Computed values

Formula & Space group & Case & Method & Remark & Result \\
\hline
CoIrSi$_{4}$ & P4/mmm & neutral missing Ir atom (V$_{Ir}$), calculated in a cell of 24 atoms & DFT-r2SCAN & - & density of states within about 0.4 eV of the Fermi level 0.302 states/eV per atom \\
(101) SrRuPF surface & P4/nmm & t$_{film}$ = 14.5 Å & SG4 & doubtful: it includes the strain energy of another functional's geometry & surface energy 1.2 J/m² \\
Ge$_{7}$SiC$_{4}$ & P3m1 & neutral missing C atom (V$_{C}$) (site 1 of 4), 36-atom supercell, referenced to the pure elements & PET-OMAD-S (machine-learned potential) & - & defect formation energy -2.7 eV \\
(111) Ti$_{6}$Sn$_{2}$O surface & Fm$\bar{3}$m & t$_{film}$ = 4.8 Å & DFT-r2SCAN & - & surface energy 1.7 J/m² \\
YZr$_{3}$C$_{2}$S$_{2}$ & P3m1 & - & DFT-PBEsol & - & lowest optical phonon at the zone centre (negative if imaginary) 98.32 cm⁻¹ \\
NiAg2Zn5 & I4/mmm & (100) surface, 4.0 Å film & GAM & - & work function 3.9 eV \\
BaRhPt$_{2}$Ga$_{4}$ & R$\bar{3}$m & neutral missing Rh atom (V$_{Rh}$), calculated in a cell of 32 atoms & DFT-r2SCAN & - & density of states within about 0.4 eV of the Fermi level 0.381 states/eV per atom \\
Hf6Sn2Ge & - & (10-10) film, about 13 Å thick (on the ordered crystal's own axes), with Zn for the outermost Sn & DFT-PBEsol & - & work function 3.8 eV \\
CdZn$_{5}$S$_{5}$Se & Cm & neutral missing S atom (V$_{S}$) (site 1 of 5), 36-atom supercell, referenced to the pure elements & optB88-vdW & doubtful: it includes the strain energy of another functional's geometry & defect formation energy 2.8 eV \\
MgLaYAl & - & (110) film, about 8 Å thick & DFT-PBEsol & - & lattice constant a 5.279 Å; lattice constant b 7.465 Å; mean distance to the nearest neighbour 3.156 Å; height between the outermost atoms 5.715 Å \\
TiSn$_{2}$S$_{2}$Se$_{4}$ & P$\bar{3}$m1 & I atom occupying a Se lattice site (I$_{Se}$) (next to 3 Ti), 1/16 substitution & HSE06+D3(BJ) & doubtful & net spin moment of the cell 0.500 μB; largest spin moment on one atom 0.160 μB \\
In$_{2}$Ga$_{2}$Al$_{3}$P$_{7}$ & P1 & neutral In-on-Ga antisite (In$_{Ga}$) (site 2 of 2), 28-atom supercell, referenced to the pure elements & DFT-PBEsol & - & defect formation energy 0.4 eV \\
UAu$_{2}$Al & Pnma & Zr atom occupying a U lattice site (Zr$_{U}$), 1/8 substitution & DFT-PBEsol & not the ground state & lattice constant a 8.488 Å; lattice constant b 6.755 Å; lattice constant c 5.400 Å; mean distance from the doped site to its 13 nearest neighbours 3.121 Å; change in volume per atom -0.939 % \\
Ca$_{4}$Fe$_{4}$P$_{4}$C$_{3}$N & I4mm & - & DFT-HSE06 & - & calculated band gap 0.0 eV \\
Ba$_{4}$SnGeBi$_{4}$ & Cm & - & r2SCAN+D3(BJ) & doubtful: it includes the strain energy of another functional's geometry & energy of mixing from Ba2GeBi2 and Ba2SnBi2 in the C2/m structure 2.474 meV/atom \\
NiBF$_{5}$ & C2/c & Cl atom occupying a F lattice site (Cl$_{F}$) (site 1 of 3), 1/20 substitution & DFT-HSE06 & not the ground state; doubtful: it includes the strain energy of another functional's geometry & substitution energy 2.1 eV \\